Calculations on a dangling bond of Si3≡C• type near the Al2O3/4H-SiC(0001) interface (1.0 Å into the 4H-SiC from interface 2, the C face, (000-1), of 4H-SiC against Al2O3, total charge +1, reaction: among the atoms of C-H + H in a bond of the channel, a step that breaks C-Si, C-H and Si-H and forms C-H, C-Si and O-Al) with r2SCAN (remark: one path at one site in one model; a more direct path may be much lower; the same calculation in HSE06 missed its lab check) yield an activation energy of the forward reaction of 1.05 eV and an activation energy of the reverse reaction of 0.58 eV.
With r2SCAN, we obtain for an O atom (neighbours Zn at 1.91 Å (which has 4 O), Zn at 1.97 Å (4 O), In at 2.15 Å (5 O), In at 2.36 Å (6 O); 2.5 Å from the defect) at an O vacancy holding one H (charge 0; as H on metal; the missing O was bonded to 1 In, 1 Ga and 2 Zn; nearest metals In at 1.7 Å, In at 2.2 Å, In at 2.3 Å, Zn at 2.9 Å and Ga at 3.4 Å) in non-crystalline In–Ga–Zn oxide with [In]:[Ga]:[Zn] = 4:2:3 (remark: a learned potential made the glass; this form is never the stable one in HSE06) a s-orbital spin population in the atom's PAW sphere of 0.003 electrons and an α minus β p-electron population in the atom's PAW sphere of 0.041 electrons.
With r2SCAN, we obtain for the point defect As_i in Dy2O3 (space group Ia-3) a r_min(As–O), charge state q = +5 of 1.87 Å, a r_min(As–O), charge state q = +3 of 1.81 Å, a r_min(As–O), charge state q = -1 of 1.98 Å and a r_min(As–Dy), charge state q = -3 of 2.52 Å.
Calculations on H interstitial in an amorphous Ga-Zn mixed oxide (Ga:Zn = 1:5 by moles of metal) (Δμ = 0 relative to ½H2, EF = CBM, sample 6 with 150 atoms) with HSE06 (relaxed in HSE06) (remark: a learned potential made the glass; the activation energy is too high, to judge by measurements) yield a formation energy of the most stable site plus percolation barrier for migration, charge +1 of 0.47 eV.
With RPBE on rescaled r2SCAN geometries, we obtain for cleavage through a sheet of Bi on Cu sites in the (111) plane of Cu (space group Fm-3m) (4.52 Bi per nm² or 1 per 4 primitive cells of the plane, neutral cell, cut between atomic planes 2.06 Å apart) (remark: not checked against measurements; the guests by themselves already part the crystal) a change in rigid work of separation per Bi atom relative to the pure crystal of -2.41 eV, a rigid-block cohesive strength estimated at the separation of maximum traction in r2SCAN of 4.57 GPa and a relative change in cohesive strength vs. the pure crystal (estimated at the r2SCAN peak-stress separation) of -73.6 %.
With HSE06, we obtain for interstitial Cd in diamond cubic Si (space group Fd-3m) (charge +1, spin 1/2, about Td symmetry, nucleus: Si with 4 Si at 2.35 Å, 9.73 Å from the atom with the most spin, mean of 12 alike) (remark: this charge is never the stable one; probably depends on the cell's size; the isotropic part lacks core polarization) a smallest-magnitude principal value of the ²⁹Si hyperfine tensor of -3.27 MHz, an intermediate-magnitude principal value of the ²⁹Si hyperfine tensor of -3.43 MHz and a silicon-29 hyperfine interaction along the principal axis of strongest coupling of -4.19 MHz.
With r2SCAN, we obtain for wurtzite AlN containing 16.7 at.% lanthanum relative to total cations (film orientation (0001), 0% biaxial strain, single quasi-random Al40La8N48 supercell, mono-domain) (remark: not checked against measurements) a stiffness tensor element c11 of 287 GPa, a stiffness tensor element c12 of 130 GPa, a stiffness tensor element c13 of 103 GPa, a stiffness tensor element c33 of 307 GPa and a stiffness tensor element c44 of 81 GPa.
Calculations on substitutional Sn solute on the P site at a coherent (111) twin boundary in GaP (space group F-43m) (ortho-twin, in the -1 charge state) with HSE06 on r2SCAN geometries (VASP) (remark: not checked against measurements; uncertain by about 0.005 eV from the potential step across the fault) yield a dopant segregation energy at the site closest to the fault plane, taken from the side of the polar fault with the lower dopant energy, negative values meaning segregation is favored of -0.026 eV.
With scalar-relativistic MP2, we obtain for an isolated pair of neutral Na and Rb atoms (lowest electronic state found, head-on collision, by centre-of-mass energy) (remark: not checked against measurements) a distance of closest approach at 1 eV of 2.304 Å, a distance of closest approach at 3 eV of 1.961 Å, a distance of closest approach at 10 eV of 1.602 Å, a distance of closest approach at 30 eV of 1.287 Å, a distance of closest approach at 100 eV of 0.942 Å and a distance of closest approach at 300 eV of 0.698 Å.
Calculations on O-vacancy defect in amorphous InGaZnO4 (mean value over samples) with r2SCAN + transition-state theory (remark: a learned potential made the glass; not checked against measurements) yield an activation energy of the defect's diffusivity at charge +2, 100 to 400 °C of 1.31 eV.
With ωB97X-D3(BJ), we obtain for the homogeneous gas reaction in which RuCl4 oxidatively adds NH3 to afford RuH(NH2)Cl4 (remark: a ground state's spin is unsure) a net charge on the Ru atom in reactant 1 by Hirshfeld partitioning of 0.51 e.
Calculations on the gas-phase reaction Pb(OiPr)2 → PbH(OiPr) + Me2CO with transition-state theory on r2SCAN-D4//PBE0-D3(BJ) (remark: not checked against measurements; the saddle lies below the separated products) yield a log10 of the high-pressure-limit rate constant in s⁻¹ at 200 °C of 3.3, a log10 of the high-pressure-limit rate constant in s⁻¹ at 300 °C of 5.1 and a log10 of the high-pressure-limit rate constant in s⁻¹ at 400 °C of 6.4.
Calculations on polar orthorhombic (Pca21) HfO2 with Sn on 3.12% of the cation sites and uncompensated vacancies on 1.56% of the O sites (stress-free, one quasi-random Hf31SnO63 cell, uniform polarization reversal with oxygen crossing the cation planes, through Pbcm) with PBEsol (remark: the same calculation in r2SCAN+rVV10 missed its lab check; real films switch at far lower fields) yield a theoretical intrinsic coercivity from the steepest slope of the polarization-reversal path, forward of 16.9 MV/cm and a homogeneous-switching coercive field from the path's steepest slope, backward of 16.4 MV/cm.
Calculations on gaseous Al(py)Br3 (from the crystal with space group P21/c, 4 formula units per primitive cell) with rev-vdW-DF2 yield a total dipole moment of 9.07 D, an average Al-Br bond distance of 2.292 Å and an average Al-N bond distance of 1.992 Å.
With rev-vdW-DF2, we obtain for Mo(N(CH3)2)4(NH) adsorbed on Mo/N-terminated β-Mo2N(001) a Bader net charge Q_ads of -1.20 e, a work-function difference between the surface with and without the adsorbate, one adsorbate per 1.62 nm² of -0.74 eV and a largest harmonic frequency of the adsorbed species of 3303 cm-1.
Calculations on the gas-phase ligand exchange WF6 + TiCl4 → WClF5 + TiCl3F with transition-state theory with Eckart tunneling on PBE0-D3(BJ)//ωB97X-D3(BJ) (remark: not checked against measurements) yield a log10 k_HPL at 100 °C (k in cm³/molecule/s) of -24.3, a log10 k_HPL at 200 °C (k in cm³/molecule/s) of -22.3, a log10 k_HPL at 300 °C (k in cm³/molecule/s) of -21.0 and a log10 k_HPL at 400 °C (k in cm³/molecule/s) of -20.1.
Calculations on a defect-free freestanding 1H-WS2 monolayer with one Ar atom on it with transition-state theory on rev-vdW-DF2 on r2SCAN+rVV10 geometries (remark: not checked against measurements; rough, by a factor of ten or more; no tunnelling) yield a log10(k/s⁻¹) for crossing the permeation barrier, per pore, from the gas at 1 bar and 25 °C of -228.9 and a log10(k/s⁻¹) for crossing the permeation barrier, per pore, from the gas at 1 bar and 400 °C of -98.4.
With HISS, we obtain for one added water molecule (whole or as two hydroxyls) in amorphous In-Ga-Zn oxide (In:Ga:Zn = 3:1:1) (at a site beside a void where it rests at charge 0 as two hydroxyls, with O bonded to Ga at 1.89 Å, In at 2.23 Å, and O bonded to Ga at 1.97 Å, In at 2.23 Å) (remark: a learned potential made the glass; not checked against measurements, and a related check on crystals missed; one site in one model) an energy of two hydroxyls relative to the intact molecule of -0.47 eV.
Calculations on the gas-phase reaction Cu(acac)2 + HF → CuF(acac) + Hacac (acac: acetylacetonato) with transition-state theory on r2SCAN-D4//PBE0-D3(BJ) (remark: not checked against measurements; the saddle lies below the separated products; the barrier from the reactants' complex may be much higher) yield a log10 of the pseudo-first-order rate constant in s⁻¹ at 100 Pa of co-reactant and 200 °C of 2.1, a log10 of the pseudo-first-order rate constant in s⁻¹ at 100 Pa of co-reactant and 300 °C of 2.3 and a log10 of the pseudo-first-order rate constant in s⁻¹ at 100 Pa of co-reactant and 400 °C of 2.4.
With r2SCAN-D4//ωB97X-D3(BJ), we obtain for gaseous AlCl2Br (name: bromodichloroaluminium) (remark: not checked against measurements) a vertical electron affinity of 0.20 eV, an adiabatic EA of 1.53 eV and an anion VDE of 2.71 eV.
With r2SCAN+rVV10, we obtain for an F atom (bonded to Mo, and to Hf of the surface; one of 3 alike) of intact adsorbed MoF6 on clean m-HfO2(-111) (coverage 0.76 × 10¹⁴ cm⁻²) (remark: at best metastable, as a reacted form is lower) a F–Mo bond length of 2.01 Å, a r(F_ads–Hf_surf) of 2.18 Å and a vertical distance above the highest heavy atom of the adsorbate-free surface of 1.1 Å.
With PBEsol + Boltzmann transport with a constant mean free path, we obtain for NbPtSi (space group Pnma) (r²SCAN geometry, b < a < c setting) (remark: the same calculation in r2SCAN missed its lab check) a low-field ordinary Hall constant at 295 K for a field applied along the a direction (positive if hole-like) of -2.49 ×10⁻¹⁰ m³/C, a low-field Hall coefficient R0 for H ∥ b at T = 295 K of -7.78 ×10⁻¹⁰ m³/C, a weak-field ordinary Hall constant at 295 K for a c-axis field (positive if hole-like) of -0.071 ×10⁻¹⁰ m³/C and a direction-averaged ordinary low-field Hall coefficient RH at 295 K (negative for electrons) of -3.45 ×10⁻¹⁰ m³/C.
Calculations on the reactant complex of the gas-phase abstraction Mo(PhEt)2 + OH → Mo(cyclo[C(CHCH3)CHCHCHCHCH])(PhEt) + H2O (doublet; PhEt: ethylbenzene) with PW6B95-D3(BJ)//ωB97X-D3(BJ) (remark: not checked against measurements) yield a relative enthalpy ΔH at 298 K (isolated reactants taken as zero) of -93.6 kJ mol⁻¹.
Calculations on aqueous-phase Si–N bond cleavage by H2O, aided by ethylenediamine, in the SiN_x model cluster Si(NHSiH3)2(OH)-NHSiH3 (associative attack at 1 molar etchant, with 3 more water molecules included explicitly) with PBE0-D3(BJ)/SMD//B3LYP-D4 (remark: this method missed its lab check; the change with temperature is unreliable; ωB97M-V's Si-N barriers are far below those from measured etch rates) yield a log10 of the per-bond transition state theory rate in s⁻¹ at 80 °C in 1 M etchant of 1.3.
With unimolecular rate theory on PBE0-D3(BJ), we obtain for gaseous Br2 (at 10 Pa with 100 Pa N2 as the bath gas) (remark: the same calculation in ωB97M-V missed its lab check on main-group rates) a decadic logarithm of the maximum total rate coefficient for single-step unimolecular decomposition in s⁻¹ at 100 °C of -19.5, a decadic logarithm of the maximum total rate coefficient for single-step unimolecular decomposition in s⁻¹ at 200 °C of -13.9, a decadic logarithm of the maximum total rate coefficient for single-step unimolecular decomposition in s⁻¹ at 300 °C of -10.3 and a decadic logarithm of the maximum total rate coefficient for single-step unimolecular decomposition in s⁻¹ at 400 °C of -7.8.
Calculations on MoO2Cl2 adsorbed on a full inhibitor layer of (dimethylamino)trimethylsilane (bound by SiMe3(NMe2) + H* → SiC3H9* + C2H7N; 2.5 per nm²), less one molecule per cell, on NH2/OH/NH-terminated amorphous Si2N2O (1.7, 3.4 and 3.4 groups/nm², respectively) (1.18 nm² of surface per supercell) with optB88-vdW//r2SCAN+rVV10 (remark: not checked against measurements; one patch of a glass that a learned potential made; the slab has a lower form) yield a molecular adsorption energy (negative if bound) of -1.14 eV.
Calculations on the gas-phase dissociation AsF2Cl⁺ → AsFCl + F⁺ with ωB97M-V//ωB97X-D3(BJ) (remark: not checked against measurements) yield an energy of dissociation at 0 K of 10.70 eV.
Calculations on the gas-phase dissociative ionization e⁻ + AsH(NHMe)2 → As(NHMe)2 + H⁺ + 2 e⁻ with B2GP-PLYP-D3(BJ)//ωB97X-D3(BJ) (remark: not checked against measurements) yield a 0 K thermochemical limit for the reaction of 16.43 eV.
Calculations on the reaction Al(C2H5)(acac)* → Al(acac)* + C2H5* on Al/Rh-terminated RhAl(110) (acac: acetylacetonate) with rev-vdW-DF2 (remark: this method puts whole depositions too far uphill) yield a reaction energy for separately adsorbed reactants and products of 0.31 eV.
Calculations on an isolated pair of neutral He and Ba atoms (lowest electronic state found, positive if the Ba end is positive) with scalar-relativistic r2SCAN yield a μ(R = 0.1 Å) of 1.53 D, a μ(R = 0.125 Å) of 1.58 D, a μ(R = 0.15 Å) of 1.50 D, a μ(R = 0.2 Å) of 0.24 D, a μ(R = 0.25 Å) of 0.35 D and a μ(R = 0.3 Å) of 0.56 D.
Calculations on antipolar Pbca Hf0.5Zr0.5O2 with a cation-site Ge fraction of 3.12% and an uncompensated O-site vacancy fraction of 1.56% (unstressed, disorder represented by a single Zr16Hf15GeO63 quasirandom cell) with LDA (remark: not checked against measurements) yield an energy relative to the polar o-phase (Pca2_1) of -8.2 meV per formula unit.
With ωB97M-V/C-PCM//B3LYP-D4, we obtain for the aqueous cleavage of the Si-H bond of Si-H at a corner of a ten-atom cage cut from silicon and capped with H, as on a (111) face (a cluster model of silicon) by HF (extra explicit H2O: 3, etchant: 1 mol/L, pathway: direct, no adduct) (remark: this method missed its lab check) a Gibbs free energy barrier at 25 °C (largest rise from the reactants or any preceding minimum) of 135.3 kJ mol⁻¹ and a log10 of the per-bond transition state theory rate in s⁻¹ at 25 °C in 1 M etchant of -10.9.